DFT results

crystal  symmetry  method  remark  result
NiIrGa  P3m1, trigonal  r²SCAN  metallic, and in good metals electrons carry most of the heat  B/G ratio 4.48; longitudinal elastic wave velocity (v_l) 4.67 km/s; transverse elastic wave velocity v_t 1.94 km/s; v_m 2.19 km/s; Debye temperature 279 K; amorphous limit of the lattice thermal conductivity 0.87 W/mK
Dy2NiSn6  Cmmm, orthorhombic  r²SCAN  -  imaginary dielectric function ε_2 (interband only) at 3 eV 18; imaginary dielectric function ε_2 (interband only) at 5 eV 7.8
K3SbSeS3  R3c, rhombohedral  r2SCAN+rVV10  -  number of electrons in occupied 3p states per K atom 6.0; normalized first moment of the occupied K 3p projected density of states about the VBM -12.75 eV; number of electrons in occupied 5s states per Sb atom 1.4; normalized first moment of the occupied Sb 5s projected density of states about the VBM -10.01 eV; number of electrons in occupied 5p states per Sb atom 2.5; number of electrons in occupied 4p states per Se atom 4.8
Li3V2F8  P21/c, monoclinic  r2SCAN+U  -  magnetic moment at the V site 1.88 Bohr magnetons
Rb2CoF5  Pmmm, orthorhombic  r2SCAN+U shifted to the HSE06 gap  -  long-wavelength limit of the optical refractive index n_∞ 1.46; clamped-ion dielectric permittivity ε(∞) 2.14; optical constant n at 589 nm 1.48; double refraction at long wavelengths 0.024; Δn at 589 nm 0.028; ν_d 38
CaPd9Bi2  P4/mmm, tetragonal  r²SCAN  -  main component V_zz of the EFG tensor at Ca 0.75 ×10²¹ V/m²; EFG asymmetry parameter η at the Ca site 0.00; absolute value of the nuclear quadrupole coupling constant of calcium 0.739 MHz; highest pure quadrupole resonance frequency of calcium 0.158 MHz; main component V_zz of the EFG tensor at Bi -0.42 ×10²¹ V/m²; EFG asymmetry parameter η at the Bi site 0.00
Ca4PdAu3  Pmm2, orthorhombic  r²SCAN  -  mean atoms-in-molecules (AIM) charge on Ca 1.39 e; mean atoms-in-molecules (AIM) charge on Pd -1.39 e; mean atoms-in-molecules (AIM) charge on Au -1.39 e
Ba2FeV2O8(OH)  P21/m, monoclinic  r2SCAN+U  -  slope of E_g versus pressure 4.1 meV/GPa; calculated volumetric deformation potential of the energy gap -0.33 eV; volume scaling exponent of the magnetic moment 0.07; bulk modulus 80.9 GPa
C8H8ClNO  Cc, monoclinic  r2SCAN+rVV10  -  effective mass of electrons along the crystallographic b axis 3.9 mₑ; electron effective mass at 10° from [10−1] 4.1 mₑ; electron effective mass at 21° from [101] 12 mₑ
HfIr2  C2/m, monoclinic  r²SCAN  -  real part of the dielectric function at 633 nm 7.2; absorptive part ε_2 of the complex permittivity for 633 nm light 23
β-strontium monouranate  -  r²SCAN  -  main component V_zz of the EFG tensor at Sr -1.05 ×10²¹ V/m²; EFG asymmetry parameter η at the Sr site 0.91; absolute value of the nuclear quadrupole coupling constant of strontium 7.77 MHz; highest pure quadrupole resonance frequency of strontium 1.20 MHz; main component V_zz of the EFG tensor at U 53.0 ×10²¹ V/m²; EFG asymmetry parameter η at the U site 0.41
Ni4Al  Imma  r²SCAN  -  nickel 3d density of states at the Fermi energy per eV per nickel atom 0.65; aluminum 3p density of states at the Fermi energy per eV per aluminum atom 0.16
GdLuV2O8  I-4m2, tetragonal  r²SCAN  -  μ_0M_s 0.51 T
CaAs2O6  P-31m  r²SCAN  -  conduction-band density-of-states effective mass 0.49 mₑ; N_C (300 K) 8.6e+18 cm⁻³; energy difference between the first and second conduction bands 1.64 eV; valence-band hole effective mass 5.9 mₑ; density of states effective mass of holes 18 mₑ; hole effective density of states (Nv) at 300 K 1.9e+21 cm⁻³
Y6C4Te  Cmcm, orthorhombic  r²SCAN  -  intensity reflection coefficient at 450 nm 33 %; intensity reflection coefficient at 550 nm 34 %; intensity reflection coefficient at 633 nm 39 %; intensity reflection coefficient at 650 nm 38 %
MnPd4Al  C2/m, monoclinic  r²SCAN  -  net spin moment 0.00 μB/atom
RbAlSiO4  P63, hexagonal  r²SCAN  -  m* of holes parallel to the (001) plane 8.7 mₑ; m*_h,∥c 1.6 mₑ
NdRh2P2  P4/nmm  r²SCAN  -  colour parameter L* 74; CIELAB a* (+ red, − green) 3; colour coordinate b* 4; colour coordinate C* (CIELAB) 5
Sc11Ni4Zn9  Cmmm, orthorhombic  r²SCAN  -  calculated band gap 0.00 eV
CsBeScSe3  Cmcm, orthorhombic  r2SCAN+rVV10  -  first-neighbor distance r(Be–Se) 2.23 Å; first-neighbor distance r(Sc–Se) 2.68 Å; first-neighbor distance r(Cs–Se) 3.58 Å
SnGeOF2  C2/m, monoclinic  r2SCAN+rVV10  -  B/G ratio 1.48; longitudinal elastic wave velocity (v_l) 2.91 km/s; transverse elastic wave velocity v_t 1.73 km/s; v_m 1.92 km/s; Debye temperature 222 K; amorphous limit of the lattice thermal conductivity 0.54 W/mK
La3Zn11  Immm  r²SCAN  -  number of electrons in occupied 5d states per La atom 3.1; lanthanum 5d band centre (filled states only, Fermi level at zero) -2.11 eV; number of electrons in occupied 4f states per La atom 0.2; lanthanum 4f band centre (filled states only, Fermi level at zero) -1.38 eV; number of electrons in occupied 3d states per Zn atom 10; zinc 3d band centre (filled states only, Fermi level at zero) -7.39 eV
Y3SbTe2  Immm, orthorhombic  r2SCAN+rVV10  -  atomic volume 29.2 Å3/atom
Ce3Y2ThS6  C2/m  r²SCAN  -  abs(m_spin) on Ce (SOC) 0.97 Bohr magnetons